First-principles data

Calculations on In<sub>2</sub>Al<sub>8</sub>P<sub>5</sub>Sb<sub>2</sub>As<sub>3</sub> [#8] with rSCAN (remark: doubtful: it includes the strain energy of another functional's geometry) yield an energy of mixing ΔE<sub>mix</sub> (reference states: In<sub>2</sub>Al<sub>8</sub>P<sub>5</sub>Sb<sub>5</sub> and In<sub>2</sub>Al<sub>8</sub>P<sub>5</sub>As<sub>5</sub>, both in space group Cm) of 9.744 meV per atom.